Simulation summary

Task: estimate the DD-PBE0 on HSE06 geometries result for the V(Ga) defect in IGZO [P2/m, No. 10] (Ga and Zn ordered in rows, charge 0, spin 1/2, about C1 symmetry, nucleus: In with 6 O at 2.12 to 2.34 Å, 2.34 Å from the atom with the most spin) (remark: the state is in doubt).
Answer: NQCC of ¹¹⁵In 215 MHz and net unpaired spin inside the atomic Voronoi polyhedron 0.008 electrons

Q: What does PBEsol on HSE06 geometries give for a Si dangling bond (backed by two Si and one O) (charge 0; spin moment 1 μB; 0.5 Å into the Si from the Si/SiO2 interface at the channel's lower face; nearest its centre are Si at 0.0 Å, O at 1.7 Å and Si at 2.3 Å) in a stack of Al-doped HfO2/SiO2 gate stack on Si(001) (remark: atoms' shifts narrowly missed their lab check; one small model of the interface)?
A: The initial-state shift in the 2p binding energy of one silicon atom caused by the defect centered 3.8 Å away is 0.00 eV, the average initial-state Si 2p BE shift due to the defect for 2 atoms 3.9 Å from its center is 0.00 eV, the initial-state shift in the 2p binding energy of one silicon atom caused by the defect centered 4.0 Å away is 0.00 eV, the initial-state shift in the 1s binding energy of one oxygen atom caused by the defect centered 4.0 Å away is 0.00 eV, the average initial-state O 1s BE shift due to the defect for 3 atoms 4.2 Å from its center is 0.01 eV and the average initial-state Si 2p BE shift due to the defect for 2 atoms 4.2 Å from its center is 0.01 eV.

Q: What does scalar-relativistic r²SCAN give for an isolated pair of neutral Ti and V atoms (lowest electronic state found, classical scattering by the repulsive part of the potential, by centre-of-mass energy) (remark: not checked against measurements)?
A: The σ_m at 100 eV is 2.93 Å², the σ_m at 300 eV is 1.80 Å², the σ_m at 1000 eV is 0.974 Å² and the σ_m at 3000 eV is 0.468 Å².

Q: What does r²SCAN+rVV10 give for the etch step (*O)SiF3 + CF4(g) → *OCF3 + SiF4(g) (CF4 breaking the last Si-O back bond; once the site has reacted with 2 HF) on α-cristobalite SiO2(101) slab terminated with F at an areal density of 4.9 nm⁻² (1.63 nm² supercell)?
A: The ΔZPE‡ (relative to the adsorbed state) is -0.01 eV, the zero-point energy correction to the TS energy with respect to the isolated reactants is 0.01 eV, the ΔE_ZPE of adsorption into the pre-reaction state is 0.02 eV and the ΔZPE of reaction (isolated reactants to isolated products) is -0.01 eV.

Q: What does binary-encounter-Bethe (BEB) theory on Hartree-Fock orbitals with an ωB97M-V threshold give for gaseous PtMe3(OH) (name: hydroxotrimethylplatinum) (remark: not checked against measurements; Hartree-Fock's electronic state may differ from DFT's)?
A: The ionization rate constant K_iz for Maxwellian electrons at T_e = 2 eV is 3.3e-16 m³/s, the ionization rate constant K_iz for Maxwellian electrons at T_e = 3 eV is 2.8e-15 m³/s, the ionization rate constant K_iz for Maxwellian electrons at T_e = 5 eV is 1.9e-14 m³/s and the ionization rate constant K_iz for Maxwellian electrons at T_e = 10 eV is 1.1e-13 m³/s.

Q: What does ωB97X-D3(BJ) give for gaseous InMe2(CF3) (name: dimethyl(trifluoromethyl)indium)?
A: The net Hirshfeld charge on the In atom is 0.61 e, the Hirshfeld charge per methyl ligand is -0.15 e and the Hirshfeld charge on the CF₃ group is -0.30 e.

Q: What does ωB97M-V//ωB97X-D3(BJ) give for the gas-phase dissociation SiMe3(NMe2)⁺ → SiMe3 + NMe2⁺ (remark: not checked against measurements; a ground state's spin is unsure; the ion is taken intact, though it has a lower isomer)?
A: The 0 K dissociation energy is 5.43 eV.

Q: What does one-shot HSE06 on r²SCAN+rVV10 orbitals and geometries give for a free-standing (111) film of 5 cation layers cut from cubic (Fm-3m) HfO2 (with 4 H2O taken up on each face per 44 Å² cell) (remark: not checked against measurements; the lowest empty level may be a vacuum state; the film left that phase as it relaxed, and what it became depends on the search; some molecules are loosely bound and turn easily; sensitive to the arrangement of H; the k-mesh can miss a band edge)?
A: The higher-vacuum-level-side electron affinity is 0.62 eV, the depth of the conduction band minimum below the lower of the two surface vacuum levels is 0.55 eV and the calculated band-gap energy (counting any surface states) is 5.6 eV.

Task: estimate the ωB97X-D3(BJ) result for gaseous FeOBr2⁺ (sextet, rearranged, cation of: dibromooxoiron).
Answer: harmonic frequency 1 of 6 (lowest to highest) 30 cm-1, harmonic frequency 2 of 6 (lowest to highest) 74 cm-1, harmonic frequency 3 of 6 (lowest to highest) 161 cm-1, harmonic frequency 4 of 6 (lowest to highest) 372 cm-1, harmonic frequency 5 of 6 (lowest to highest) 635 cm-1 and harmonic frequency 6 of 6 (lowest to highest) 695 cm-1

Task: estimate the ωB97M-V/SMD//B3LYP-D4 result for the aqueous cleavage of the Si-H bond of SiH-H on an edge of a ten-atom cage cut from silicon and capped with H, as on a (100) face (a cluster model of silicon) by HF (3 further explicit waters, etchant at 1 mol/L, associative path) (remark: this method missed its lab check).
Answer: maximum Gibbs energy rise from the reactants or any minimum to a later transition state at 25 °C 79.8 kJ mol⁻¹, decadic logarithm of the Eyring–Polanyi rate per bond in s⁻¹ at 25 °C with etchant at 1 mol dm⁻³ -1.2 and log_10 of the second-order transition-state theory rate constant per bond in M⁻¹ s⁻¹ (25 °C, dilute limit) -1.2

Q: What does r²SCAN+rVV10 give for one adsorbed Ir atom at an A-type step (square, {100}-like step face) on Ir(111) (remark: this method missed its lab check on metal adatoms)?
A: The adatom adsorption energy at the lower step edge, referenced to the isolated atom (negative if bound) is -7.162 eV.

Q: What does DFT (r2SCAN) give for interstitial B in diamond cubic Si [Fd-3m] (net spin 0 μB at charge +1 and 1 μB at charge 0) (remark: one charge is never the lowest (negative U); such values missed their lab check)?
A: The energy released on relaxing charge state +1 from the equilibrium geometry of charge state 0 to its own is 0.64 eV, the S_HR in charge state +1, from the geometry of charge state 0 is 22, the 1D effective phonon energy ħΩ, charge +1, +1/0 CCD is 29 meV and the 1D effective phonon energy ħΩ, charge 0, +1/0 CCD is 21 meV.

Task: estimate the transition-state theory on rev-vdW-DF2//r²SCAN+rVV10 result for the reaction N-H* + HfCl4 → N-HfCl3* + HCl at a full inhibitor layer of acetic acid (bound by AcOH + NH2* → C2H3O2* + NH3; 4.3 per nm²) on amorphous Si3N4 with surface densities of 4.3 NH2 and 4.3 NH per nm² (1.16 nm² slab cell, gas phase at 10 Pa) (remark: not checked against measurements; its edge-sharing tetrahedra may be unusually reactive; one patch of a glass that a learned potential made; the slab has a lower form; with estimated vibrations).
Answer: log10 of the net rate per site in s⁻¹ at 150 °C, for this reaction in the absence of competing ones -11.9, log10 of the net rate per site in s⁻¹ at 250 °C, for this reaction in the absence of competing ones -7.1 and log10 of the net rate per site in s⁻¹ at 350 °C, for this reaction in the absence of competing ones -5.3

Task: estimate the DFT (r2SCAN) result for an fcc Al bicrystal with substitutional Pb at its Σ5 (210)[001] symmetric tilt boundary (one Pb atom per 0.18 nm² of GB area, tension normal to the GB at 0 K, lateral lattice parameters fixed, 32-site bicrystal, minimum width 4.0 Å, GB spacing 15 Å, strain relative to the length of the clean bicrystal).
Answer: distance between the Al-Al neighbours that the load stretches most (at the highest stress) 4.49 Å, radius of the largest void, to the nearest nucleus (at the highest stress) 2.6 Å and largest lateral slip between neighbouring atoms (at the highest stress) 0.6 Å

Q: What does transition-state theory on optB88-vdW//r²SCAN+rVV10 give for the reaction [C4H9S]* + Mo(NMe2)4 → NMe2* + [C4H9S]Mo(NMe2)3 (Mo(NMe2)4 = tetrakis(dimethylamido)molybdenum) at a full inhibitor layer of butanethiol (bound by BuSH → C4H9S* + ½ H2; 5.9 per nm²), less one molecule per cell, on clean Mo(110) (1.54 nm² slab cell, gas phase at 10 Pa) (remark: not checked against measurements; from a constrained structure, not a true saddle; its electronic state is in doubt; with estimated vibrations)?
A: The common logarithm of the forward reaction rate coefficient (per second, from the adsorbed state) at 250 °C is -55.6.

Task: estimate the HSE06 on r²SCAN geometries result for a Zn atom (neighbours O at 1.87, 1.88 and 2.06 Å; nearest metal In at 2.81 Å; 2.02 Å from the defect) at an O vacancy (charge +1; the missing O was bonded to 3 In and 1 Zn; nearest metals In at 2.0 Å, Zn at 2.0 Å, In at 2.4 Å, In at 2.8 Å and Zn at 3.7 Å) in In-Ga-Zn oxide (amorphous, 1:1:2 metal atomic ratio) (remark: a learned potential made the glass; this form is never the stable one in HSE06).
Answer: s-orbital spin population in the atom's PAW sphere 0.022 electrons, atomic p spin population (PAW sphere) 0.037 electrons and d spin density integrated over the atom's PAW sphere 0.014 electrons

Task: estimate the hybrid DFT (HSE06) result for the V(N) defect in sinoite (disilicon dinitride oxide) (charge 0, spin 1/2, about C1 symmetry, nucleus: O with 2 Si at 1.63 to 1.64 Å, 3.88 Å from the atom with the most spin) (remark: a lower, rearranged state exists; the state is in doubt).
Answer: ¹⁷O principal hyperfine coupling constant (smallest in magnitude) -25.3 MHz, intermediate-magnitude principal value of the ¹⁷O hyperfine tensor -25.7 MHz, largest-magnitude principal value of the ¹⁷O hyperfine tensor -32.2 MHz and core-polarisation term of the isotropic ¹⁷O HFCC 1.02 MHz

Task: estimate the PBEsol on r²SCAN geometries result for an additional copper atom in the amorphous La2Si2O7 matrix (charge state q = +1, electron chemical potential at midgap, average over the cells' most stable sites) (remark: not checked against measurements; a learned potential made the glass; the glass settled further in some cells).
Answer: E_sol (ref. bulk Cu) 0.84 eV and solution energy relative to an isolated Cu atom -3.24 eV

Task: estimate the r²SCAN ΔSCF on r²SCAN+rVV10 geometries result for a Ti atom (bonded to 4 I, and to 3 O of the surface) of intact adsorbed TiI4 on hydroxylated (0001) surface of α-Al2O3 with a bridging OH density of 15.3 nm⁻² (0.73 nm⁻² coverage) (remark: not checked against measurements; less sure for a transition metal in a compound).
Answer: initial-state part of the Ti 2p3/2 shift (relative to Ti bonded to 4 I in gaseous titanium tetraiodide) -0.66 eV

Task: estimate the DFT (r2SCAN) result for an In atom (with a share of the trapped electrons; neighbours O at 2.18, 2.19, 2.20 and 2.23 Å; nearest metal In at 2.86 Å; 1.82 Å from the defect) at an O vacancy (charge 0; the missing O was bonded to 3 In; nearest metals In at 1.8 Å, In at 1.8 Å, In at 2.5 Å, In at 3.4 Å and In at 3.7 Å) in amorphous In2O3 (remark: a learned potential made the glass).
Answer: excess s-electron population in the atomic sphere over that of the same atom in the absence of the defect 0.08

Task: estimate the rev-vdW-DF2 result for surface-bound HN(CH3)2 on aluminum-terminated θ-CuAl2(001) (remark: this method missed its lab check).
Answer: chemisorption or physisorption energy (negative if bound) -1.21 eV and formation energy (gas-phase references: CH4, NH3, H2) 0.68 eV

Q: What does PW6B95-D3(BJ)//ωB97X-D3(BJ) give for the gas-phase reaction MoOF4 + Si(OH)2(OSiH3)2 → MoO(OSi(OH)(OSiH3)2)F3 + HF (second reactant: a molecular model of a geminal silanol; surface modeled: silica) (remark: not checked against measurements; the new group bends back onto the metal, which a surface may not allow)?
A: The heat of reaction ΔH at 298 K is -18.4 kJ mol⁻¹.

Q: What does DFT (r2SCAN) give for the F dopant at the O site of amorphous In-Ga-O with cation ratio In:Ga = 1:5 (3-fold O site, pre-defect distances 1.87/1.89 Å to Ga and 2.13 Å to In) (remark: a learned potential made the glass; not checked against measurements; one site in one model)?
A: The transition level (1+/1-) below E_c is -0.69 eV.

Q: What does PBE0-D3(BJ)//ωB97X-D3(BJ) give for the gas-phase dissociative ionization e⁻ + WF6(NMe3) → WF6 + NMe3⁺ + 2 e⁻ (remark: not checked against measurements)?
A: The E_th (thermochemical, 0 K) is 7.96 eV.